* Hg₂SeS (space group P3m1), (112̄0)-oriented surface, top layer Hg₂SeS, then Hg₂SeS: r2SCAN+rVV10 direction-averaged surface stress (tensile positive) 0.4 N/m
* MnAl (space group Pmma), (001)-oriented surface, top layer Al, then 2 Mn: DFT (r2SCAN) direction-averaged surface stress (tensile positive) 1.0 N/m